Relaxed structures from a DFT study of the etch step (*Ge)2(*GeH)Ge(OH) + H2O(g) + NH3(g) → (*Ge)2Ge(OH)2 + *GeH2 + NH3(g) (H2O breaking the Ge-Ge dimer bond, with NH3 as the proton's relay) on Ge(100)-(2×1), with one H on each dimer atom

They can include metastable forms, forms that only their symmetry keeps from distorting, and reference structures, such as a clean host or a free molecule. Many lattices were held, and may come from another functional. Learned potentials proposed many of the starting structures, and made any amorphous part.

A slab (56 Ge, 29 H, 1 N and 2 O atoms), relaxed in r2SCAN+rVV10 with the first 32 atoms held:
88
Lattice="11.3135 0 0 0 11.3135 0 0 0 27.5" pbc="T T F"
H 3.677 0.849 6.007
H 9.331 0.846 6
H 4.808 1.98 6.007
H 10.467 1.982 6
H 0.846 3.674 6
H 6.505 3.677 6.007
H 1.982 4.811 6
H 7.637 4.808 6.007
H 3.674 6.503 6
H 9.334 6.505 6.007
H 4.811 7.639 6
H 10.465 7.637 6.007
H 0.849 9.334 6.007
H 6.503 9.331 6
H 1.98 10.465 6.007
H 7.639 10.467 6
Ge 2.828 0 6.937
Ge 8.485 0 6.937
Ge 0 2.828 6.937
Ge 5.657 2.828 6.937
Ge 2.828 5.657 6.937
Ge 8.485 5.657 6.937
Ge 0 8.485 6.937
Ge 5.657 8.485 6.937
Ge 1.414 1.414 8.352
Ge 7.071 1.414 8.352
Ge 4.243 4.243 8.352
Ge 9.899 4.243 8.352
Ge 1.414 7.071 8.352
Ge 7.071 7.071 8.352
Ge 4.243 9.899 8.352
Ge 9.899 9.899 8.352
Ge 11.291 0.025 9.762
Ge 8.509 2.809 9.766
Ge 2.804 2.852 9.763
Ge 0.015 5.635 9.762
Ge 5.638 5.679 9.762
Ge 2.856 8.462 9.762
Ge 8.464 8.503 9.767
Ge 5.68 11.288 9.76
Ge 4.243 1.412 11.086
Ge 7.078 4.25 11.1
Ge 9.894 7.065 11.107
Ge 1.417 9.901 11.085
Ge 9.9 1.416 11.267
Ge 1.405 4.243 11.259
Ge 4.252 7.072 11.262
Ge 7.074 9.899 11.264
Ge 5.671 2.814 12.446
Ge 2.83 0 12.457
Ge 8.481 5.655 12.498
Ge 0.007 8.488 12.452
Ge 8.487 0 12.725
Ge 11.307 2.834 12.738
Ge 2.825 5.658 12.705
Ge 5.667 8.484 12.736
Ge 1.493 1.331 14.019
Ge 7.007 1.504 14.024
Ge 4.315 4.151 13.975
Ge 1.341 7.152 14.006
Ge 9.986 9.817 14.008
Ge 4.165 9.984 14.018
Ge 9.813 4.315 14.064
Ge 7.161 7.011 14.07
Ge 5.136 0.534 15.275
Ge 3.363 2.298 15.267
Ge 7.955 3.344 15.335
Ge 6.17 5.108 15.264
Ge 10.804 6.195 15.288
Ge 9.048 7.968 15.31
Ge 2.302 9.013 15.275
Ge 0.53 10.779 15.279
H 5.503 0.156 16.731
H 2.988 2.705 16.716
H 11.265 5.835 16.723
H 8.704 8.417 16.746
H 2.683 8.627 16.726
H 0.147 11.153 16.731
H 8.302 2.895 16.759
O 5.51 5.568 16.899
H 4.652 5.145 17.014
O 8.511 5.585 17.518
H 9.406 5.605 17.871
H 8.011 6.259 18.046
H 6.089 6.949 18.251
H 6.841 8.384 18.526
N 6.827 7.405 18.788
H 6.577 7.357 19.769

A slab (56 Ge, 29 H, 1 N and 2 O atoms), relaxed in r2SCAN+rVV10 with the first 32 atoms held:
88
Lattice="11.3135 0 0 0 11.3135 0 0 0 27.5" pbc="T T F"
H 3.677 0.849 6.007
H 9.331 0.846 6
H 4.808 1.98 6.007
H 10.467 1.982 6
H 0.846 3.674 6
H 6.505 3.677 6.007
H 1.982 4.811 6
H 7.637 4.808 6.007
H 3.674 6.503 6
H 9.334 6.505 6.007
H 4.811 7.639 6
H 10.465 7.637 6.007
H 0.849 9.334 6.007
H 6.503 9.331 6
H 1.98 10.465 6.007
H 7.639 10.467 6
Ge 2.828 0 6.937
Ge 8.485 0 6.937
Ge 0 2.828 6.937
Ge 5.657 2.828 6.937
Ge 2.828 5.657 6.937
Ge 8.485 5.657 6.937
Ge 0 8.485 6.937
Ge 5.657 8.485 6.937
Ge 1.414 1.414 8.352
Ge 7.071 1.414 8.352
Ge 4.243 4.243 8.352
Ge 9.899 4.243 8.352
Ge 1.414 7.071 8.352
Ge 7.071 7.071 8.352
Ge 4.243 9.899 8.352
Ge 9.899 9.899 8.352
Ge 11.292 0.022 9.761
Ge 8.506 2.808 9.764
Ge 2.809 2.852 9.762
Ge 0.022 5.636 9.76
Ge 5.632 5.683 9.766
Ge 2.853 8.462 9.769
Ge 8.459 8.505 9.762
Ge 5.677 11.29 9.761
Ge 4.24 1.409 11.093
Ge 7.07 4.246 11.095
Ge 9.897 7.072 11.092
Ge 1.413 9.9 11.096
Ge 9.9 1.413 11.26
Ge 1.43 4.26 11.256
Ge 4.245 7.072 11.278
Ge 7.054 9.886 11.26
Ge 5.657 2.823 12.457
Ge 8.485 5.659 12.467
Ge 11.31 8.484 12.458
Ge 2.829 11.311 12.47
Ge 0.02 2.838 12.697
Ge 2.834 5.667 12.748
Ge 8.473 11.295 12.702
Ge 5.648 8.483 12.759
Ge 1.488 1.349 14.006
Ge 6.992 1.47 14.001
Ge 4.327 4.154 14.024
Ge 9.847 4.316 13.997
Ge 7.162 6.994 14.05
Ge 1.336 7.174 14.029
Ge 9.973 9.828 14.001
Ge 4.138 9.976 14.056
Ge 8.007 3.308 15.239
Ge 5.12 0.539 15.284
Ge 3.348 2.302 15.285
Ge 6.232 5.077 15.269
Ge 10.803 6.171 15.277
Ge 9.053 7.95 15.28
Ge 2.247 9.048 15.315
Ge 0.496 10.822 15.262
O 4.141 6.885 15.758
H 4.707 7.549 16.246
H 3.921 6.246 16.448
H 5.516 0.195 16.746
H 2.969 2.684 16.737
H 8.387 2.922 16.688
H 11.181 5.787 16.729
H 8.711 8.336 16.743
H 0.077 11.227 16.698
H 2.522 8.784 16.81
H 6.493 9.113 16.866
O 5.956 5.348 17.064
N 5.793 8.488 17.253
H 6.461 4.681 17.545
H 6.281 7.686 17.645
H 5.333 8.984 18.008

A slab (56 Ge, 29 H, 1 N and 2 O atoms), relaxed in r2SCAN+rVV10 with the first 32 atoms held:
88
Lattice="11.3135 0 0 0 11.3135 0 0 0 27.5" pbc="T T F"
H 3.677 0.849 6.007
H 9.331 0.846 6
H 4.808 1.98 6.007
H 10.467 1.982 6
H 0.846 3.674 6
H 6.505 3.677 6.007
H 1.982 4.811 6
H 7.637 4.808 6.007
H 3.674 6.503 6
H 9.334 6.505 6.007
H 4.811 7.639 6
H 10.465 7.637 6.007
H 0.849 9.334 6.007
H 6.503 9.331 6
H 1.98 10.465 6.007
H 7.639 10.467 6
Ge 2.828 0 6.937
Ge 8.485 0 6.937
Ge 0 2.828 6.937
Ge 5.657 2.828 6.937
Ge 2.828 5.657 6.937
Ge 8.485 5.657 6.937
Ge 0 8.485 6.937
Ge 5.657 8.485 6.937
Ge 1.414 1.414 8.352
Ge 7.071 1.414 8.352
Ge 4.243 4.243 8.352
Ge 9.899 4.243 8.352
Ge 1.414 7.071 8.352
Ge 7.071 7.071 8.352
Ge 4.243 9.899 8.352
Ge 9.899 9.899 8.352
Ge 11.285 0.028 9.761
Ge 2.828 2.845 9.767
Ge 8.511 2.803 9.77
Ge 0.005 5.642 9.759
Ge 5.635 5.68 9.761
Ge 2.849 8.465 9.761
Ge 8.466 8.489 9.768
Ge 5.672 11.306 9.759
Ge 4.275 1.437 11.136
Ge 7.069 4.25 11.096
Ge 9.871 7.038 11.136
Ge 1.414 9.906 11.085
Ge 1.399 4.233 11.216
Ge 7.072 9.909 11.224
Ge 9.902 1.411 11.275
Ge 4.244 7.072 11.259
Ge 11.307 8.487 12.448
Ge 2.831 0.006 12.459
Ge 5.733 2.836 12.529
Ge 8.472 5.59 12.538
Ge 8.441 0.005 12.708
Ge 0.001 2.865 12.709
Ge 2.78 5.662 12.675
Ge 5.649 8.528 12.692
Ge 1.477 1.345 13.995
Ge 4.22 4.112 13.971
Ge 7.171 7.073 13.998
Ge 1.323 7.162 14.015
Ge 9.967 9.839 13.981
Ge 4.163 9.997 14.029
Ge 7.108 1.546 14.105
Ge 9.777 4.207 14.093
Ge 5.562 5.71 15.229
Ge 10.788 6.135 15.25
Ge 5.179 0.539 15.268
Ge 3.346 2.251 15.299
Ge 9.069 7.96 15.271
Ge 2.27 9.056 15.271
Ge 0.496 10.808 15.255
Ge 8.386 2.948 15.705
H 9.467 1.86 16.031
O 4.531 6.912 16.102
H 3.612 6.625 16.172
H 5.487 0.145 16.739
H 2.971 2.682 16.738
H 7.015 4.331 16.7
H 11.17 5.846 16.727
H 8.698 8.384 16.725
H 2.585 8.709 16.749
H 0.112 11.172 16.71
O 6.244 4.977 16.859
H 6.478 5.806 17.541
H 5.737 7.544 17.885
H 7.37 7.598 18.106
N 6.534 7.05 18.289
H 6.403 6.979 19.291

A slab (56 Ge, 29 H, 1 N and 2 O atoms), relaxed in r2SCAN+rVV10 with the first 32 atoms held:
88
Lattice="11.3135 0 0 0 11.3135 0 0 0 27.5" pbc="T T F"
H 3.677 0.849 6.007
H 9.331 0.846 6
H 4.808 1.98 6.007
H 10.467 1.982 6
H 0.846 3.674 6
H 6.505 3.677 6.007
H 1.982 4.811 6
H 7.637 4.808 6.007
H 3.674 6.503 6
H 9.334 6.505 6.007
H 4.811 7.639 6
H 10.465 7.637 6.007
H 0.849 9.334 6.007
H 6.503 9.331 6
H 1.98 10.465 6.007
H 7.639 10.467 6
Ge 2.828 0 6.937
Ge 8.485 0 6.937
Ge 0 2.828 6.937
Ge 5.657 2.828 6.937
Ge 2.828 5.657 6.937
Ge 8.485 5.657 6.937
Ge 0 8.485 6.937
Ge 5.657 8.485 6.937
Ge 1.414 1.414 8.352
Ge 7.071 1.414 8.352
Ge 4.243 4.243 8.352
Ge 9.899 4.243 8.352
Ge 1.414 7.071 8.352
Ge 7.071 7.071 8.352
Ge 4.243 9.899 8.352
Ge 9.899 9.899 8.352
Ge 11.285 0.028 9.76
Ge 2.83 2.843 9.767
Ge 8.512 2.802 9.768
Ge 0.003 5.643 9.76
Ge 5.633 5.681 9.76
Ge 2.849 8.465 9.76
Ge 8.467 8.487 9.769
Ge 5.672 11.307 9.763
Ge 4.279 1.441 11.145
Ge 7.065 4.245 11.091
Ge 9.87 7.037 11.143
Ge 1.415 9.908 11.084
Ge 1.402 4.236 11.211
Ge 7.073 9.905 11.226
Ge 9.901 1.41 11.272
Ge 4.245 7.075 11.259
Ge 2.835 0.003 12.462
Ge 5.726 2.855 12.542
Ge 8.462 5.582 12.538
Ge 11.307 8.493 12.45
Ge 8.438 0.007 12.707
Ge 0.009 2.859 12.699
Ge 2.783 5.659 12.669
Ge 5.651 8.527 12.697
Ge 1.482 1.344 13.994
Ge 4.222 4.147 13.986
Ge 7.152 7.051 14.001
Ge 1.342 7.171 14.004
Ge 9.98 9.86 13.985
Ge 4.167 9.995 14.034
Ge 7.099 1.544 14.102
Ge 9.777 4.19 14.083
Ge 10.794 6.139 15.209
Ge 9.061 7.967 15.231
Ge 5.17 0.543 15.271
Ge 3.347 2.266 15.287
Ge 5.557 5.72 15.291
Ge 2.289 9.038 15.282
Ge 0.522 10.803 15.264
Ge 8.493 2.822 15.713
H 9.585 1.698 15.813
O 4.588 6.984 16.119
H 6.662 4.033 16.561
H 3.853 6.607 16.617
H 5.479 0.161 16.742
H 2.958 2.676 16.73
H 11.152 5.858 16.706
H 8.695 8.328 16.713
H 0.137 11.175 16.717
O 6.199 4.872 16.813
H 2.587 8.697 16.761
H 7.315 5.453 17.494
H 8.94 4.965 17.586
H 8.649 6.611 17.612
N 8.317 5.7 17.943
H 8.298 5.676 18.958

A slab (56 Ge, 29 H, 1 N and 2 O atoms), relaxed in r2SCAN+rVV10 with the first 32 atoms held:
88
Lattice="11.3135 0 0 0 11.3135 0 0 0 27.5" pbc="T T F"
H 3.677 0.849 6.007
H 9.331 0.846 6
H 4.808 1.98 6.007
H 10.467 1.982 6
H 0.846 3.674 6
H 6.505 3.677 6.007
H 1.982 4.811 6
H 7.637 4.808 6.007
H 3.674 6.503 6
H 9.334 6.505 6.007
H 4.811 7.639 6
H 10.465 7.637 6.007
H 0.849 9.334 6.007
H 6.503 9.331 6
H 1.98 10.465 6.007
H 7.639 10.467 6
Ge 2.828 0 6.937
Ge 8.485 0 6.937
Ge 0 2.828 6.937
Ge 5.657 2.828 6.937
Ge 2.828 5.657 6.937
Ge 8.485 5.657 6.937
Ge 0 8.485 6.937
Ge 5.657 8.485 6.937
Ge 1.414 1.414 8.352
Ge 7.071 1.414 8.352
Ge 4.243 4.243 8.352
Ge 9.899 4.243 8.352
Ge 1.414 7.071 8.352
Ge 7.071 7.071 8.352
Ge 4.243 9.899 8.352
Ge 9.899 9.899 8.352
Ge 11.286 0.027 9.761
Ge 2.832 2.842 9.769
Ge 8.512 2.801 9.768
Ge 0.003 5.642 9.758
Ge 5.633 5.682 9.76
Ge 2.849 8.466 9.762
Ge 8.467 8.487 9.77
Ge 5.673 11.306 9.762
Ge 4.281 1.438 11.146
Ge 7.065 4.244 11.089
Ge 9.871 7.035 11.14
Ge 1.416 9.908 11.086
Ge 1.403 4.236 11.209
Ge 7.072 9.907 11.226
Ge 9.901 1.411 11.273
Ge 4.246 7.076 11.259
Ge 11.305 8.491 12.447
Ge 2.834 0.005 12.464
Ge 5.726 2.854 12.542
Ge 8.459 5.584 12.533
Ge 8.439 0.006 12.709
Ge 0.012 2.859 12.697
Ge 2.783 5.658 12.666
Ge 5.652 8.528 12.698
Ge 1.48 1.345 13.998
Ge 4.221 4.148 13.983
Ge 7.155 7.051 14
Ge 1.344 7.173 13.996
Ge 9.975 9.852 13.986
Ge 4.165 9.996 14.034
Ge 7.095 1.54 14.106
Ge 9.78 4.194 14.071
Ge 10.799 6.14 15.199
Ge 9.058 7.961 15.245
Ge 5.166 0.543 15.275
Ge 3.345 2.269 15.291
Ge 5.555 5.723 15.285
Ge 2.288 9.037 15.28
Ge 0.519 10.798 15.26
H 9.631 1.663 15.728
Ge 8.537 2.788 15.7
O 4.578 6.995 16.089
H 6.569 4.01 16.567
H 3.859 6.617 16.61
H 5.471 0.159 16.746
H 2.96 2.684 16.734
H 11.169 5.85 16.692
H 8.69 8.301 16.725
H 0.135 11.165 16.714
O 6.171 4.875 16.813
H 2.58 8.69 16.759
H 8.826 4.57 17.486
H 7.39 5.391 17.526
H 8.917 6.252 17.536
N 8.42 5.436 17.901
H 8.472 5.41 18.915

A slab (56 Ge, 29 H, 1 N and 2 O atoms), relaxed in r2SCAN+rVV10 with the first 32 atoms held:
88
Lattice="11.3135 0 0 0 11.3135 0 0 0 27.5" pbc="T T F"
H 3.677 0.849 6.007
H 9.331 0.846 6
H 4.808 1.98 6.007
H 10.467 1.982 6
H 0.846 3.674 6
H 6.505 3.677 6.007
H 1.982 4.811 6
H 7.637 4.808 6.007
H 3.674 6.503 6
H 9.334 6.505 6.007
H 4.811 7.639 6
H 10.465 7.637 6.007
H 0.849 9.334 6.007
H 6.503 9.331 6
H 1.98 10.465 6.007
H 7.639 10.467 6
Ge 2.828 0 6.937
Ge 8.485 0 6.937
Ge 0 2.828 6.937
Ge 5.657 2.828 6.937
Ge 2.828 5.657 6.937
Ge 8.485 5.657 6.937
Ge 0 8.485 6.937
Ge 5.657 8.485 6.937
Ge 1.414 1.414 8.352
Ge 7.071 1.414 8.352
Ge 4.243 4.243 8.352
Ge 9.899 4.243 8.352
Ge 1.414 7.071 8.352
Ge 7.071 7.071 8.352
Ge 4.243 9.899 8.352
Ge 9.899 9.899 8.352
Ge 11.29 0.024 9.762
Ge 2.829 2.843 9.766
Ge 8.512 2.802 9.764
Ge 0.003 5.643 9.757
Ge 5.629 5.685 9.764
Ge 2.85 8.465 9.766
Ge 8.467 8.488 9.766
Ge 5.671 11.306 9.761
Ge 4.274 1.435 11.139
Ge 7.069 4.244 11.085
Ge 9.877 7.044 11.135
Ge 1.417 9.906 11.093
Ge 1.414 4.248 11.208
Ge 7.061 9.893 11.22
Ge 9.899 1.412 11.268
Ge 4.241 7.076 11.272
Ge 2.836 0.006 12.468
Ge 5.702 2.87 12.524
Ge 8.442 5.615 12.521
Ge 11.31 8.486 12.456
Ge 0.034 2.849 12.683
Ge 2.79 5.651 12.688
Ge 5.659 8.518 12.714
Ge 8.455 11.288 12.687
Ge 1.49 1.345 14.008
Ge 7.016 1.46 14.036
Ge 4.251 4.167 14.005
Ge 9.858 4.294 14.019
Ge 7.149 7.043 14.03
Ge 1.343 7.167 14.014
Ge 9.977 9.837 13.994
Ge 4.162 9.989 14.038
Ge 5.126 0.54 15.302
Ge 3.344 2.297 15.295
Ge 5.575 5.709 15.342
Ge 10.792 6.193 15.266
Ge 9.034 7.979 15.277
Ge 2.293 9.029 15.29
Ge 0.524 10.793 15.257
Ge 8.648 2.674 15.379
H 9.715 1.628 15.756
O 4.462 7.007 15.948
H 2.96 2.693 16.74
H 8.083 3.245 16.678
H 11.168 5.818 16.728
H 8.674 8.385 16.729
H 0.128 11.177 16.704
H 5.499 0.167 16.756
O 6.092 4.837 16.793
H 4.078 6.722 16.786
H 2.574 8.715 16.776
H 6.866 5.251 17.26
H 9.158 5.628 17.843
N 8.247 5.817 18.252
H 8.232 6.804 18.487
H 8.197 5.296 19.122

A slab (56 Ge, 29 H, 1 N and 2 O atoms), relaxed in r2SCAN+rVV10 with the first 32 atoms held:
88
Lattice="11.3135 0 0 0 11.3135 0 0 0 27.5" pbc="T T F"
H 3.677 0.849 6.007
H 9.331 0.846 6
H 4.808 1.98 6.007
H 10.467 1.982 6
H 0.846 3.674 6
H 6.505 3.677 6.007
H 1.982 4.811 6
H 7.637 4.808 6.007
H 3.674 6.503 6
H 9.334 6.505 6.007
H 4.811 7.639 6
H 10.465 7.637 6.007
H 0.849 9.334 6.007
H 6.503 9.331 6
H 1.98 10.465 6.007
H 7.639 10.467 6
Ge 2.828 0 6.937
Ge 8.485 0 6.937
Ge 0 2.828 6.937
Ge 5.657 2.828 6.937
Ge 2.828 5.657 6.937
Ge 8.485 5.657 6.937
Ge 0 8.485 6.937
Ge 5.657 8.485 6.937
Ge 1.414 1.414 8.352
Ge 7.071 1.414 8.352
Ge 4.243 4.243 8.352
Ge 9.899 4.243 8.352
Ge 1.414 7.071 8.352
Ge 7.071 7.071 8.352
Ge 4.243 9.899 8.352
Ge 9.899 9.899 8.352
Ge 11.29 0.025 9.763
Ge 8.506 2.81 9.766
Ge 2.804 2.852 9.763
Ge 0.02 5.634 9.761
Ge 5.636 5.679 9.764
Ge 2.854 8.462 9.763
Ge 8.464 8.503 9.764
Ge 5.679 11.291 9.76
Ge 4.246 1.417 11.09
Ge 7.073 4.248 11.102
Ge 9.899 7.066 11.097
Ge 1.415 9.899 11.088
Ge 9.9 1.418 11.265
Ge 1.411 4.244 11.261
Ge 4.246 7.07 11.265
Ge 7.071 9.899 11.258
Ge 2.827 0.004 12.455
Ge 5.657 2.831 12.463
Ge 8.489 5.657 12.482
Ge 0.004 8.483 12.454
Ge -0.001 2.835 12.733
Ge 2.823 5.659 12.721
Ge 5.665 8.484 12.729
Ge 8.486 11.309 12.718
Ge 1.494 1.334 14.018
Ge 6.997 1.49 14.013
Ge 4.306 4.16 14.02
Ge 9.824 4.323 14.049
Ge 7.161 7.003 14.047
Ge 1.323 7.144 14.019
Ge 9.978 9.812 14.005
Ge 4.16 9.982 14.016
Ge 5.129 0.536 15.277
Ge 3.353 2.296 15.287
Ge 7.965 3.333 15.29
Ge 6.193 5.101 15.273
Ge 10.786 6.191 15.316
Ge 9.035 7.967 15.305
Ge 2.285 9.016 15.271
Ge 0.52 10.786 15.271
H 5.485 8.756 16.545
H 5.511 0.152 16.73
H 2.975 2.668 16.738
H 8.314 2.927 16.734
H 8.677 8.424 16.734
H 2.657 8.644 16.729
H 0.142 11.16 16.724
H 11.217 5.826 16.752
O 5.82 5.459 16.996
H 5.627 6.436 17.103
N 5.606 8.167 17.365
H 7.482 5.569 17.655
H 6.524 8.379 17.745
O 8.431 5.798 17.759
H 4.916 8.471 18.043
H 8.808 5.087 18.284

A slab (56 Ge, 29 H, 1 N and 2 O atoms), relaxed in r2SCAN+rVV10 with the first 32 atoms held:
88
Lattice="11.3135 0 0 0 11.3135 0 0 0 27.5" pbc="T T F"
H 3.677 0.849 6.007
H 9.331 0.846 6
H 4.808 1.98 6.007
H 10.467 1.982 6
H 0.846 3.674 6
H 6.505 3.677 6.007
H 1.982 4.811 6
H 7.637 4.808 6.007
H 3.674 6.503 6
H 9.334 6.505 6.007
H 4.811 7.639 6
H 10.465 7.637 6.007
H 0.849 9.334 6.007
H 6.503 9.331 6
H 1.98 10.465 6.007
H 7.639 10.467 6
Ge 2.828 0 6.937
Ge 8.485 0 6.937
Ge 0 2.828 6.937
Ge 5.657 2.828 6.937
Ge 2.828 5.657 6.937
Ge 8.485 5.657 6.937
Ge 0 8.485 6.937
Ge 5.657 8.485 6.937
Ge 1.414 1.414 8.352
Ge 7.071 1.414 8.352
Ge 4.243 4.243 8.352
Ge 9.899 4.243 8.352
Ge 1.414 7.071 8.352
Ge 7.071 7.071 8.352
Ge 4.243 9.899 8.352
Ge 9.899 9.899 8.352
Ge 11.29 0.024 9.763
Ge 8.506 2.808 9.766
Ge 2.804 2.853 9.762
Ge 0.021 5.635 9.76
Ge 5.634 5.681 9.763
Ge 2.85 8.465 9.765
Ge 8.463 8.506 9.763
Ge 5.678 11.293 9.759
Ge 4.242 1.416 11.09
Ge 7.07 4.246 11.096
Ge 9.899 7.068 11.094
Ge 1.413 9.902 11.095
Ge 9.899 1.416 11.265
Ge 1.412 4.245 11.26
Ge 4.242 7.071 11.265
Ge 7.069 9.901 11.258
Ge 2.83 0.003 12.462
Ge 5.655 2.829 12.46
Ge 8.489 5.653 12.469
Ge 0 8.484 12.459
Ge 0.001 2.833 12.729
Ge 2.821 5.66 12.723
Ge 5.658 8.49 12.726
Ge 8.483 11.31 12.722
Ge 1.494 1.334 14.021
Ge 6.996 1.497 14.014
Ge 4.308 4.161 14.017
Ge 9.822 4.319 14.036
Ge 7.159 7.004 14.021
Ge 1.327 7.15 14.023
Ge 9.978 9.818 14.017
Ge 4.159 9.979 14.025
Ge 5.132 0.533 15.28
Ge 3.357 2.296 15.286
Ge 7.966 3.341 15.29
Ge 6.194 5.126 15.256
Ge 10.786 6.181 15.301
Ge 9.026 7.955 15.289
Ge 2.292 9.016 15.284
Ge 0.526 10.785 15.28
H 5.515 0.164 16.738
H 2.983 2.676 16.74
H 8.342 2.925 16.722
H 11.183 5.817 16.749
H 8.641 8.361 16.734
H 2.672 8.639 16.735
H 0.143 11.166 16.731
O 5.791 5.653 16.928
H 5.664 4.838 17.491
H 7.432 5.819 17.709
O 8.295 5.527 18.07
H 5.961 2.507 18.17
H 8.749 6.333 18.334
N 5.962 3.447 18.554
H 6.922 3.68 18.797
H 5.422 3.422 19.412

A slab (56 Ge, 29 H, 1 N and 2 O atoms), relaxed in r2SCAN+rVV10 with the first 32 atoms held:
88
Lattice="11.3135 0 0 0 11.3135 0 0 0 27.5" pbc="T T F"
H 3.677 0.849 6.007
H 9.331 0.846 6
H 4.808 1.98 6.007
H 10.467 1.982 6
H 0.846 3.674 6
H 6.505 3.677 6.007
H 1.982 4.811 6
H 7.637 4.808 6.007
H 3.674 6.503 6
H 9.334 6.505 6.007
H 4.811 7.639 6
H 10.465 7.637 6.007
H 0.849 9.334 6.007
H 6.503 9.331 6
H 1.98 10.465 6.007
H 7.639 10.467 6
Ge 2.828 0 6.937
Ge 8.485 0 6.937
Ge 0 2.828 6.937
Ge 5.657 2.828 6.937
Ge 2.828 5.657 6.937
Ge 8.485 5.657 6.937
Ge 0 8.485 6.937
Ge 5.657 8.485 6.937
Ge 1.414 1.414 8.352
Ge 7.071 1.414 8.352
Ge 4.243 4.243 8.352
Ge 9.899 4.243 8.352
Ge 1.414 7.071 8.352
Ge 7.071 7.071 8.352
Ge 4.243 9.899 8.352
Ge 9.899 9.899 8.352
Ge 11.289 0.023 9.763
Ge 8.506 2.806 9.765
Ge 2.807 2.851 9.764
Ge 0.022 5.634 9.76
Ge 5.634 5.68 9.763
Ge 2.848 8.464 9.765
Ge 8.462 8.508 9.762
Ge 5.679 11.293 9.76
Ge 4.245 1.416 11.094
Ge 7.069 4.243 11.094
Ge 9.9 7.071 11.09
Ge 1.413 9.902 11.096
Ge 9.899 1.414 11.266
Ge 1.413 4.243 11.26
Ge 4.242 7.071 11.263
Ge 7.07 9.903 11.259
Ge 2.83 0.002 12.462
Ge 5.66 2.828 12.465
Ge 8.487 5.657 12.458
Ge 0 8.482 12.462
Ge 0.006 2.828 12.725
Ge 2.826 5.654 12.723
Ge 5.655 8.493 12.72
Ge 8.484 11.31 12.729
Ge 1.499 1.335 14.023
Ge 6.993 1.492 14.027
Ge 4.312 4.158 14.021
Ge 9.818 4.316 14.016
Ge 7.156 7.006 14.01
Ge 1.337 7.152 14.024
Ge 9.983 9.818 14.023
Ge 4.165 9.986 14.023
Ge 5.13 0.532 15.296
Ge 3.361 2.296 15.292
Ge 7.966 3.348 15.284
Ge 6.193 5.139 15.259
Ge 10.783 6.182 15.278
Ge 9.018 7.954 15.285
Ge 2.303 9.016 15.286
Ge 0.533 10.784 15.283
H 5.506 0.146 16.745
H 2.974 2.679 16.741
H 8.371 2.959 16.717
H 11.155 5.8 16.736
H 8.637 8.329 16.739
H 2.68 8.637 16.738
H 0.15 11.164 16.734
O 5.788 5.708 16.913
H 5.624 4.923 17.478
H 7.673 5.769 18.142
H 9.045 4.884 18.281
O 6.026 3.426 18.409
H 6.86 3.874 18.71
N 8.182 5.133 18.756
H 5.565 3.147 19.204
H 8.442 5.653 19.586

A slab (56 Ge, 29 H, 1 N and 2 O atoms), relaxed in r2SCAN+rVV10 with the first 32 atoms held:
88
Lattice="11.3135 0 0 0 11.3135 0 0 0 27.5" pbc="T T F"
H 3.677 0.849 6.007
H 9.331 0.846 6
H 4.808 1.98 6.007
H 10.467 1.982 6
H 0.846 3.674 6
H 6.505 3.677 6.007
H 1.982 4.811 6
H 7.637 4.808 6.007
H 3.674 6.503 6
H 9.334 6.505 6.007
H 4.811 7.639 6
H 10.465 7.637 6.007
H 0.849 9.334 6.007
H 6.503 9.331 6
H 1.98 10.465 6.007
H 7.639 10.467 6
Ge 2.828 0 6.937
Ge 8.485 0 6.937
Ge 0 2.828 6.937
Ge 5.657 2.828 6.937
Ge 2.828 5.657 6.937
Ge 8.485 5.657 6.937
Ge 0 8.485 6.937
Ge 5.657 8.485 6.937
Ge 1.414 1.414 8.352
Ge 7.071 1.414 8.352
Ge 4.243 4.243 8.352
Ge 9.899 4.243 8.352
Ge 1.414 7.071 8.352
Ge 7.071 7.071 8.352
Ge 4.243 9.899 8.352
Ge 9.899 9.899 8.352
Ge 11.29 0.026 9.761
Ge 8.509 2.809 9.765
Ge 2.803 2.852 9.762
Ge 0.014 5.636 9.763
Ge 5.638 5.68 9.761
Ge 2.854 8.464 9.762
Ge 8.464 8.502 9.766
Ge 5.681 11.287 9.759
Ge 4.242 1.41 11.081
Ge 7.077 4.249 11.097
Ge 9.891 7.063 11.107
Ge 1.415 9.901 11.086
Ge 9.9 1.417 11.265
Ge 1.403 4.242 11.258
Ge 4.253 7.074 11.26
Ge 7.074 9.897 11.261
Ge 5.67 2.812 12.44
Ge 0.004 8.486 12.45
Ge 2.83 0 12.455
Ge 8.48 5.652 12.498
Ge 11.306 2.834 12.738
Ge 2.826 5.66 12.7
Ge 5.667 8.485 12.735
Ge 8.488 11.31 12.721
Ge 1.495 1.331 14.016
Ge 7.007 1.502 14.014
Ge 4.316 4.152 13.967
Ge 1.342 7.15 13.999
Ge 9.985 9.816 14.009
Ge 4.167 9.983 14.017
Ge 9.813 4.315 14.067
Ge 7.163 7.013 14.068
Ge 5.139 0.536 15.269
Ge 3.367 2.299 15.262
Ge 7.952 3.34 15.329
Ge 6.169 5.109 15.255
Ge 10.804 6.199 15.284
Ge 9.047 7.969 15.312
Ge 2.305 9.01 15.271
Ge 0.535 10.777 15.272
H 5.505 0.165 16.728
H 3.001 2.701 16.715
H 8.293 2.873 16.749
H 11.272 5.841 16.717
H 8.701 8.411 16.749
H 2.679 8.627 16.725
H 0.156 11.149 16.727
O 5.5 5.575 16.885
H 4.663 5.112 17.013
O 8.534 5.555 17.47
H 9.407 5.473 17.864
H 8.033 6.168 18.07
H 6.12 6.877 18.302
H 6.898 8.226 18.842
N 6.857 7.217 18.92
H 6.586 6.996 19.871
